DFT results

Mo<sub>4</sub>VGe<sub>3</sub>(101) surface (I4/mcm), slab thickness = 8.7 Å | GGA-PBEsol | vacuum work function 4.42 eV
GaTi<sub>3</sub>(111) surface (Pm-3m), slab thickness = 13.7 Å | WC | vacuum work function 3.99 eV
U2RhC2 (I4/mmm, No. 139), (001) surface, 18.5 Å film | mBEEF (remark: doubtful) | vacuum work function 3.22 eV
Cu3AsSe4 (Pmn21), (010) surface, 13.4 Å film | GGA-PBEsol | vacuum work function 5.31 eV
Ni<sub>4</sub>TiMg<sub>3</sub>(110) surface (P4/mmm), slab thickness = 8.4 Å | HSE | vacuum work function 3.94 eV
VSe<sub>5</sub>, sheet | r2SCAN+D3(BJ) | vacuum work function 4.49 eV
Ga<sub>2</sub>Co<sub>5</sub>Mn(100) surface (I4/mmm), slab thickness = 6.0 Å | r²SCAN | vacuum work function 4.84 eV
FeSb<sub>2</sub> (iron diantimonide) (Pnnm), (010) slab, slab thickness = 12.9 Å | GGA-PBEsol (remark: doubtful) | vacuum work function 4.69 eV
ZrHf<sub>3</sub>C<sub>4</sub>(110) surface (P4/mmm), slab thickness = 9.2 Å | r²SCAN | vacuum work function 3.98 eV
Ag<sub>5</sub>Pt<sub>2</sub>(100) surface (C2/m), slab thickness = 8.9 Å | LDA | vacuum work function 5.35 eV
GaZnAg(11-20) surface (P3m1), slab thickness = 8.8 Å | r²SCAN | vacuum work function 4.32 eV
ReSeTe(001) surface (F-43m), slab thickness = 5.1 Å | HSE03+SOC | vacuum work function 4.77 eV
Heusler Ru<sub>2</sub>TiSi(110) surface, slab thickness = 6.3 Å | GGA-PBEsol | vacuum work function 4.50 eV
Ba2Pd6GeAs (R-3m), (11-20) surface, 10.0 Å film | r²SCAN | vacuum work function 3.81 eV
AlTi<sub>4</sub>(100) surface (Imma), slab thickness = 8.8 Å | mBEEF | vacuum work function 4.20 eV
RhCa<sub>2</sub>(111) surface (Fm-3m), slab thickness = 3.9 Å | optB86b-vdW | vacuum work function 2.84 eV
Sc3RhCo2Ge3 (Amm2), (010) surface, 22.1 Å film | GGA-PBEsol | vacuum work function 3.75 eV
VZrTe<sub>4</sub> (P2/m), sheet, 2L | LDA | vacuum work function 5.11 eV
AuPd<sub>5</sub>(100) surface (C2/m), slab thickness = 6.8 Å | r²SCAN | vacuum work function 5.30 eV
MnWTa<sub>2</sub>, (100) film, ≈9-Å-thick layer, film plane {110} in the underlying cubic frame, outermost Mn exchanged for Re | GGA-PBEsol | vacuum work function 4.88 eV
Rh<sub>4</sub>MgSe<sub>8</sub>(001) surface (F-43m), slab thickness = 5.2 Å | GGA-PBEsol | vacuum work function 4.91 eV
SnAuBa, (11-20) film, ≈12 Å thick, Sn → Pb substitution at the outermost Sn sites | TM | vacuum work function 3.48 eV
In<sub>6</sub>Co<sub>4</sub>Ca(001) surface (I-42m), slab thickness = 9.5 Å | GGA-PBEsol | vacuum work function 4.29 eV
Pb3SeTe2 (Immm), (001) surface, 6.7 Å film | GGA-PBEsol | vacuum work function 4.56 eV
RhFeSe<sub>2</sub> (P-4m2), sheet, 1L | r2SCAN+D3(BJ) | vacuum work function 4.14 eV
Ir2MnTe6, (010) film, about 8 Å thick (on the ordered crystal's own axes) | HSE (remark: doubtful) | vacuum work function 4.90 eV
In<sub>5</sub>NiPd<sub>6</sub>(001) surface (Immm), slab thickness = 12.9 Å | r2SCAN+rVV10 | vacuum work function 4.51 eV
NiIr<sub>2</sub>Ru<sub>3</sub>(11-20) surface (P3m1), slab thickness = 8.1 Å | r²SCAN | vacuum work function 4.59 eV
RuIr2Cu2Al4 (I-4m2), (100) surface, 6.1 Å film | HSE | vacuum work function 4.44 eV
PdSeI<sub>2</sub>(010) surface (P-1), slab thickness = 12.8 Å | LDA | vacuum work function 5.75 eV
Ni<sub>3</sub>PdSc<sub>4</sub>(10-10) surface (R-3m), slab thickness = 5.2 Å | r2SCAN+rVV10 | vacuum work function 3.39 eV
Sn<sub>2</sub>Ta(0001) surface (P6<sub>4</sub>22), slab thickness = 7.4 Å | r2SCAN+SOC | vacuum work function 4.25 eV